DFT results

## Pb4SSe2Te in P4/mmm, (110) surface plane, 15.4 Å thick
HSE06 hybrid DFT results
calculated Eg^dir: 0.826 eV

## InTaO3 in C2/m
HISS results
calculated Eg^dir: 2.429 eV
hole effective mass (harmonic mean over directions): 1.496 m_e